Computed values

Crystal	Symmetry	Method	Calculated band gap [eV]
monoclinic C4H6CdO2S4	C2/c	HSE06	3.36